DFT-r2SCAN predicts that an O atom (bonded to 1 In, 1 Ga and 1 Zn; to 1 In, 1 Ga and 2 Zn without the defect; 2.65 Å from the defect) at an O vacancy holding one H (charge +1; as H on metal; the missing O was bonded to 1 In, 1 Ga and 1 Zn; nearest metals In at 2.0 Å, Zn at 2.0 Å, Ga at 3.4 Å, In at 3.6 Å and Zn at 4.1 Å) in amorphous InGaZnO4 of low density (4.75 g/cm³) (remark: not checked against measurements; a learned potential made the glass; without the cell's charged background, about 0.2 eV higher per unit of positive charge; with the core hole its sign may differ) has an initial-state oxygen 1s core-electron binding energy minus its mean value in the film without defects of -0.26 eV and an initial-state contribution to the O 1s binding energy shift, referenced to the same atom with no defect present of 0.07 eV.